DFT results

When a neutral Sc-on-Hf antisite in Sc4HfNi5 (space group P4/mmm) (40-atom cell) is calculated with PBEsol, the near-Fermi-level density of states (DOS, window half-width ≈ 0.4 eV) is 0.730 states/eV per atom.
When a neutral Au vacancy in La3Au2Cu4 (space group C2/m) (27-atom cell) is calculated with r2SCAN, the near-Fermi-level density of states (DOS, window half-width ≈ 0.4 eV) is 0.676 states/eV per atom.
When a (11-20) thin film of VTlF<sub>2</sub> (film thickness ~10 Å, plane indexed on the ordered lattice, Al replacing the outermost Tl atoms) is calculated with HSE06, the vacuum work function is 3.07 eV.
We ran DD-r²SCANH on Ta<sub>2</sub>GeO<sub>6</sub> (space group #9) and found that its calculated largest E<sub>g</sub> near the Fermi energy is 3.847 eV and its calculated energy gap between occupied and unoccupied states is 3.847 eV.
When WCr<sub>5</sub> (space group #2) is calculated with PET-OMat-S (machine-learned potential), the cell volume per atom is 12.4 A^3/atom.
When a neutral Al-site vacancy (site 1 of 2) in Y<sub>5</sub>InAl<sub>4</sub> (space group #123) (40-atom simulation cell, with respect to the elemental phases) is calculated with PBEsol, the energy of formation is 1.22 eV.
We ran PBEsol on a (100) thin film of PtPdZn<sub>4</sub> (film thickness ~8 Å, plane indexed on the ordered lattice, Cd replacing the outermost Zn atoms) and found that its average distance from each atom to its closest neighbor is 2.677 Å, its out-of-plane distance between the outermost atoms is 7.211 Å and its minimum distance d<sub>min</sub> from a substitution site to any atom in the rest of the slab is 2.816 Å.
We ran rVV10 on Bi-site Au (3-fold site) in laitakarite (Bi<sub>4</sub>Se<sub>3</sub>) (on 1 of 16 sublattice sites) and found that its substitution energy E<sub>sub</sub> is 0.82 eV.
When HgZn<sub>4</sub>S<sub>3</sub>Te<sub>2</sub> (space group #160) is calculated with r2SCAN, the m<sub>e</sub>* is 0.12 m_0.
We ran HSE06 on MgLa<sub>2</sub>N<sub>2</sub> (space group #139) and found that its calculated bandgap energy is 0.00 eV.
When zirconium ruthenium platinum germanide (Zr2RuPtGe2) (space group Pmc21, no. 26) is calculated with vdW-DF, the near-Fermi-level density of states (DOS, window half-width ≈ 0.4 eV) is 0.606 states/eV per atom.
We ran r2SCAN on the (010) surface of PtSeTe (space group P21/m) (5.9 Å film) (remark: doubtful: it includes the strain energy of another functional's geometry) and found that its surface energy γ is 0.81 J/m2.
When a neutral Ba interstitial in Ba3Cr2S6 (space group R-3c) (44-atom cell) is calculated with HSE06 (remark: not the ground state), the calculated largest E<sub>g</sub> near the Fermi energy is 1.819 eV, the calculated energy gap between occupied and unoccupied states is 1.819 eV, the net spin magnetic moment per cell is 26 μ_B and the max. atomic spin moment m<sub>s</sub> is 3.534 μ_B.
When FeCo2Ni2 (space group I4mm) is calculated with PBEsol+SOC, the near-Fermi-level density of states (DOS, window half-width ≈ 0.4 eV) is 1.135 states/eV per atom, the max. atomic spin moment m<sub>s</sub> is 2.572 μ_B and the largest single-atom μ<sub>orb</sub> (magnitude) is 0.077 μ_B.
When Co3Ni5Ge8 (space group Pm) is calculated with PBEsol, the near-Fermi-level density of states (DOS, window half-width ≈ 0.4 eV) is 0.409 states/eV per atom.
When NiTi martensite(001) surface (13.9 Å thick film) is calculated with EAM (force field) (remark: doubtful), the surface energy γ is 1.71 J/m2.
We ran LDA+U on nickel perrhenate (space group #164) and found that its max. atomic spin moment m<sub>s</sub> is 1.688 μ_B.
When a neutral Ta vacancy in TaW2Mo (space group Immm) (36-atom cell, from the pure elements) is calculated with PBEsol, the energy of formation is 4.68 eV.
When a neutral Mn-site vacancy in RbMnCl<sub>2</sub>Br (space group #140) (40-atom simulation cell, with respect to the elemental phases) is calculated with r2SCAN, the energy of formation is 3.82 eV.
We ran r2SCAN on UPtGe(100) surface (space group #44) (4.3 Å thick film) (remark: doubtful) and found that its vacuum work function is 4.01 eV.
We ran HSE06 on B-site Al in CuAl2-type diiron boride (on 1 of 8 sublattice sites) and found that its near-Fermi-level density of states (DOS, window half-width ≈ 0.4 eV) is 0.296 states/eV per atom, its degree of spin polarisation around E<sub>F</sub> is -20.48 % and its max. atomic spin moment m<sub>s</sub> is 2.931 μ_B.
When Sn<sub>4</sub>Ge<sub>4</sub>AsO<sub>15</sub> (space group #44) is calculated with HSE12, the max. atomic spin moment m<sub>s</sub> is 0.474 μ_B.
When a neutral Cd-site vacancy in CdZn<sub>2</sub>STe<sub>2</sub> (space group #156) (24-atom simulation cell, with respect to the elemental phases) is calculated with r2SCAN, the energy of formation is 3.33 eV.
When a free-standing 2D crystal of Pt<sub>5</sub>Se<sub>9</sub>Te (space group #8) (thickness 1 layer) is calculated with BEEF-vdW (remark: doubtful), the ionisation energy is 5.72 eV.
When the (10-10) surface of Mg2Tl (space group P-62m) (21.1 Å film) is calculated with HSEsol, the calculated bandgap energy is 0.00 eV.
When a neutral H interstitial in PtInF6 (space group P-1) (32-atom cell) is calculated with PBEsol, the displacement d<sub>max</sub> of the most displaced host atom is 1.046 Å.
When CoPd<sub>6</sub>Sb (space group #123) is calculated with PBEsol, the magnetization M is 0.40 μB per atom.
When BaRa<sub>3</sub>F<sub>8</sub> (space group #221) is calculated with HSE06, the density ρ is 6.267 g/cm³, the average distance from each atom to its closest neighbor is 2.726 Å, the cell parameter a is 6.352 Å, the mean Ra–neighbor distance (8 nearest neighbors) is 2.763 Å and the mean Ba–neighbor distance (8 nearest neighbors) is 2.714 Å.
When SrRhGa<sub>3</sub> (space group #107) is calculated with rev-vdW-DF2 (remark: doubtful: it includes the strain energy of another functional's geometry), the ΔE<sub>f</sub> is -0.54 eV atom⁻¹.
When Ta-site Sb (next to 6 N) in Ta<sub>2</sub>Nb<sub>4</sub>CN<sub>5</sub> (space group #25) (on 1 of 8 sublattice sites) is calculated with r2SCAN, the near-Fermi-level density of states (DOS, window half-width ≈ 0.4 eV) is 0.286 states/eV per atom.
We ran HISS on Ag<sub>2</sub>CuAl<sub>2</sub>(10-11) surface (space group #166) (7.4 Å thick film) and found that its calculated bandgap energy is 0.00 eV.
We ran HSE06 on a neutral Zn vacancy (site 2 of 3) in ZnO (space group R3m) (24-atom cell) and found that its calculated largest E<sub>g</sub> near the Fermi energy is 1.718 eV, its calculated energy gap between occupied and unoccupied states is 0.185 eV, its net spin magnetic moment per cell is 2 μ_B and its max. atomic spin moment m<sub>s</sub> is 0.521 μ_B. Experimentally, undoped ZnO (phase not stated) has a band gap of 3.2 eV (probably optical gap).